Computed values

Task: estimate the r²SCAN result for V4MoAl (P4/mmm).
Answer: reflectivity at 450 nm 52 %, reflectivity at 550 nm 58 %, reflectivity at 633 nm 62 % and reflectivity at 650 nm 63 %

Q: What does r²SCAN give for TaNb2W3Mo6 (No. 71)?
A: The reflectivity at 450 nm is 56 %, the reflectivity at 550 nm is 53 %, the reflectivity at 633 nm is 58 % and the reflectivity at 650 nm is 59 %.